Simulation summary

Task: estimate the r2SCAN+rVV10 result for PaIr3 (100) deposited on magnesium oxide (100).
Answer: smallest cross-interface atomic separation 2.23 Å and potential step due to the interface dipole 2.72 eV

Q: What does r2SCAN+rVV10 give for SrSn (001) deposited on barium hexafluorogermanate (11-20)?
A: The smallest cross-interface atomic separation is 2.59 Å and the potential step due to the interface dipole is 0.474 eV.